Simulation summary

When the (010) face of monoclinic Al2B3P5 in Cm (t_film = 5.1 Å) is calculated with GGA-PBEsol, the mean distance to the nearest neighbour is 2.012 Å, the distance between the film's outermost nuclei is 4.371 Å and the shortest distance between two atoms is 1.898 Å.
We ran r²SCAN on the (100) surface of Rb2SiBrI5 in I4mm (15.8 Å film) and found that its mean distance to the nearest neighbour is 2.864 Å, its distance between the film's outermost nuclei is 15.68 Å and its shortest distance between two atoms is 2.404 Å.
We ran GGA-PBEsol on the (100) face of orthorhombic LaScAl2O6 in Imm2 (t_film = 10.6 Å) and found that its mean distance to the nearest neighbour is 1.952 Å, its distance between the film's outermost nuclei is 9.604 Å and its shortest distance between two atoms is 1.793 Å.
When the (110) surface of V3GeN in Cmcm (11.5 Å film) is calculated with r²SCAN, the mean distance to the nearest neighbour is 2.047 Å, the distance between the film's outermost nuclei is 10.59 Å and the shortest distance between two atoms is 1.840 Å.
When the (10-10) face of trigonal WTiN2 in P-3m1 (t_film = 7.4 Å) is calculated with GGA-PBE, the mean distance to the nearest neighbour is 2.086 Å, the distance between the film's outermost nuclei is 6.186 Å and the shortest distance between two atoms is 2.008 Å.
When the (11-20) surface of HfMoN2 in P-6m2 (7.3 Å film) is calculated with GGA-PBEsol, the mean distance to the nearest neighbour is 2.100 Å, the distance between the film's outermost nuclei is 6.015 Å and the shortest distance between two atoms is 1.998 Å.
When the (110) surface of B2 PdAl in Pm-3m (6.5 Å film) is calculated with GGA-PBE, the mean distance to the nearest neighbour is 2.621 Å, the distance between the film's outermost nuclei is 4.426 Å and the shortest distance between two atoms is 2.574 Å.
When the (010) face of orthorhombic cadmium stannate (t_film = 14.9 Å) is calculated with GGA-PBEsol, the mean distance to the nearest neighbour is 2.106 Å, the distance between the film's outermost nuclei is 13.58 Å and the shortest distance between two atoms is 2.043 Å.